NbSi₂ (P6₂22), unsupported nanowire of diameter 0.97 nm with its axis along [101̄0], made, 42 atoms/cell, cell formula Nb₁₄Si₂₈, 300 K, I ∥ wire axis, site-projected within atomic spheres by r2SCAN -> share of the ballistic conductance (on the undercoordinated atoms) 82.0 %